First-principles data

According to HSE06, PbB2O3F2 [No. 157] has a calculated band gap Eg of 6.85 eV.
According to HSE03, a sheet of HfZrS2Se2 [C2/m] (1 layer) has an EA of 5.05 eV.